Simulation summary

With r2SCANh, we obtain for monoclinic Cd₁₅Mg₆Sb₂Te₁₉ [Cm, No. 8] (close pair) (remark: doubtful) a computed largest eigenvalue gap in the neighborhood of the Fermi level of 1.404 eV.
Calculations on the (010) surface of Ag3AuS2 [Ibam] (6.3 Å film) with HSE12+SOC yield an ionization potential of 5.7 eV.
With DFT (r2SCAN), we obtain for monoclinic Cd₃Mg₂S₂Se₃ [Cm, No. 8] an electron effective mass m* of 0.18 m0.
Calculations on Re4FeSi3 [I4/mcm] with TASK yield a D(E) averaged from about 0.4 eV below to about 0.4 eV above EF of 0.617 states/eV per atom, a spin polarization near the Fermi level of -13.54 % and a max. atomic spin moment ms of 2.713 μB.
Calculations on the tetragonal CrPd₃Ti₄ (1 1 0) surface [P4/mmm, No. 123] (4.1 Å film) with PBEsol+SOC yield a surface energy σ of 2.1 J m-2.
Calculations on the monoclinic Al₃Cu₂Sr₄ (0 1 0) surface [C2/m, No. 12] (4.0 Å film) with DFT (LDA) yield a work function φ of 1.8 eV.
With PBE0, we obtain for monoclinic Al₅As₂GaNP₃ [Pm, No. 6] (remark: doubtful: it includes the strain energy of another functional's geometry) an excess enthalpy over a mechanical mixture of Pm Ga₆NP₃As₂ and Pm Al₆NP₃As₂ of 16.41 meV/atom.
With DFT (r2SCAN), we obtain for the cubic TaW (3 1 1) surface [Fd-3m, No. 227] (3.9 Å film) a mean NN distance of 2.483 Å, a slab thickness between the outermost nuclei of 3.188 Å and a smallest interatomic separation of 2.356 Å.
With DFT (PBEsol), we obtain for the monoclinic C₄TaW₂Zr (0 1 0) surface [P2₁/m, No. 11] (7.8 Å film) a D(E) averaged from about 0.2 eV below to about 0.2 eV above EF of 0.478 states/eV per atom.
Calculations on an O substitutional on C (next to 1 Al) in orthorhombic AlC₃Y₃ [Pmma, No. 51] (1 in 12) with DFT (PBEsol) yield a substitution energy E_sub of -4.6 eV.
Calculations on the trigonal Ge₂NiPdPt₂ (11-20) surface [P3m1, No. 156] (6.0 Å film) with HISS yield a work function φ of 4.9 eV.
With WC, we obtain for the tetragonal As₂CsRu₂ (1 0 1) surface [I4/mmm, No. 139] (15.5 Å film) (remark: doubtful: it includes the strain energy of another functional's geometry) a surface energy σ of 1.1 J m-2.